r2SCAN with HSE06 band edges gives Cu on Mg's site in MgCN2 (space group P63/mmc) a no. of unpaired e⁻ (charge +1) of 2, a no. of unpaired e⁻ (charge 0) of 1 and a no. of unpaired e⁻ (charge -1) of 0.00.

DFT (r2SCAN) gives LaMnN$_{2}$(1 0 1) (space group Pmmn, #59) (La termination above MnN, from the bulk band edges) (remark: The ionisation energy lies outside the usual range, so it may be wrong) an IP of 1.78 eV.

DD-RSH-CAM gives interstitial V in brannerite-type ZnV2O6 (space group C2/m) (remark: further charges may be stable) a zero-phonon line for hole capture in charge state +1 of 3.27 eV, a Franck–Condon relaxation energy on hole trapping by the +1 charge state of 2.16 eV, a free-to-bound emission peak (radiative hole capture, initial q = +1) of 1.11 eV and a 300 K emission peak width (FWHM) for capture of a VBM hole by the +1 charge state of 0.90 eV.

r2SCAN with HSE06 band edges gives $\mathrm{Cl_{S}}$ in Ag$_{2}$TeS$_{3}$ (space group Cc, #9) (4a site, fractional coordinates 0.26, 0.46, 0.68, growth limit where the defect forms most readily) an energy of defect formation with the Fermi level at the gap centre of 0.75 eV.

DFT (r2SCAN) predicts that a dilute Al solute in Zr2InN (space group P63/mmc) (remark: it replaces In) has a solution energy referenced to the solute chemical potential at saturation of 0.31 eV and a solute relaxation volume of -3.7 Å³ per solute atom.

r2SCAN with HSE06 band edges predicts that $\mathrm{Vac_{Sr}}$ in Sr$_{14}$Nb$_{6}$O$_{29}$ (space group P1, #1) (1a site, fractional coordinates 0.62, 0.88, 0.24, growth limit where the defect forms most readily) (remark: The perfect crystal gains by a distortion that a defect or a carrier set off in another calculation, so it is probably unstable at 0 K, and these numbers are for the undistorted form) has a defect formation energy of the +2 charge state for E$_{F}$ at the valence band edge of 0.36 eV, a defect formation energy of the +1 charge state for E$_{F}$ at the valence band edge of 0.61 eV, a defect formation energy of the 0 charge state for E$_{F}$ at the valence band edge of 1.14 eV, a defect formation energy of the -1 charge state for E$_{F}$ at the valence band edge of 2.21 eV and a defect formation energy of the -2 charge state for E$_{F}$ at the valence band edge of 3.59 eV.

hybrid DFT (HSE06) gives CrThS$_{3}$(1 0 0) (space group Pnma, #62) (2 S termination above Th and S, from the bulk band edges) an electron affinity (EA) of 3.13 eV.

r2SCAN+rVV10 with HSE06 band edges predicts that interstitial Ru in monoclinic As2Se3 (space group P21/c) has a no. of unpaired e⁻ (charge +2) of 0.00, a no. of unpaired e⁻ (charge +1) of 1, a no. of unpaired e⁻ (charge 0) of 0.00, a no. of unpaired e⁻ (charge -1) of 1 and a no. of unpaired e⁻ (charge -2) of 0.00.